ScPt, thin (110)-oriented layer, about 14 Å thick, with Ir for the outermost Pt
functional: PBEsol
average nearest-neighbor distance: 2.731 angstrom
thickness between the outermost atoms: 11.54 angstrom
nearest-neighbor distance between a substituted site and the rest of the film: 2.601 angstrom

tetragonal WMoGe2Si2 (P4/mmm), (110) slab, 9.2 Å film
functional: r²SCAN
average nearest-neighbor distance: 2.548 angstrom
vertical distance between the film's topmost and bottommost nuclei: 7.156 angstrom
separation of the closest pair of atoms: 2.442 angstrom

cubic TiMnPtAl (F-43m), (110) slab, 8.5 Å film
functional: r²SCAN
average nearest-neighbor distance: 2.551 angstrom
vertical distance between the film's topmost and bottommost nuclei: 7.178 angstrom
separation of the closest pair of atoms: 2.513 angstrom

Pt3S2Te3Se, sheet
functional: r²SCAN
average nearest-neighbor distance: 2.501 angstrom
thickness between the outermost atoms: 3.308 angstrom
unit-cell parameter a: 3.771 angstrom
unit cell dimension b: 19.52 angstrom
average distance between Se and its 3 nearest neighbours: 2.543 angstrom
average distance between Te and its 3 nearest neighbours: 2.665 angstrom

TeO2 (Fdd2), (010) surface, 13.2 Å film
functional: HSE06
average nearest-neighbor distance: 1.856 angstrom
vertical distance between the film's topmost and bottommost nuclei: 10.77 angstrom
separation of the closest pair of atoms: 1.790 angstrom

orthorhombic Ge3O4 (Pbam), (010) slab, 16.7 Å film
functional: HSE06
average nearest-neighbor distance: 1.907 angstrom
vertical distance between the film's topmost and bottommost nuclei: 15.25 angstrom
separation of the closest pair of atoms: 1.796 angstrom

tetragonal ScTiSi (P4/nmm), (001) slab, 14.3 Å film
functional: r²SCAN
average nearest-neighbor distance: 2.732 angstrom
vertical distance between the film's topmost and bottommost nuclei: 12.06 angstrom
separation of the closest pair of atoms: 2.691 angstrom

orthorhombic K2PdTe2 (Immm), (100) slab, 6.0 Å film
functional: r²SCAN
average nearest-neighbor distance: 2.918 angstrom
vertical distance between the film's topmost and bottommost nuclei: 4.205 angstrom
separation of the closest pair of atoms: 2.556 angstrom

tetragonal DyCuOSe (P4/nmm), (100) slab, 3.8 Å film
functional: PBEsol
remark: not the ground state
average nearest-neighbor distance: 2.239 angstrom
vertical distance between the film's topmost and bottommost nuclei: 2.966 angstrom
separation of the closest pair of atoms: 2.137 angstrom

PdAl4Si (R-3m), (11-20) surface, 4.2 Å film
functional: r²SCAN
average nearest-neighbor distance: 2.486 angstrom
vertical distance between the film's topmost and bottommost nuclei: 2.519 angstrom
separation of the closest pair of atoms: 2.430 angstrom

orthorhombic CuZn2Al (Pmmn), (100) slab, 6.4 Å film
functional: r²SCAN
average nearest-neighbor distance: 2.607 angstrom
vertical distance between the film's topmost and bottommost nuclei: 4.535 angstrom
separation of the closest pair of atoms: 2.581 angstrom

monoclinic Ti3V2N4 (C2/m), (001) slab, 18.6 Å film
functional: r²SCAN
average nearest-neighbor distance: 2.001 angstrom
vertical distance between the film's topmost and bottommost nuclei: 16.91 angstrom
separation of the closest pair of atoms: 1.886 angstrom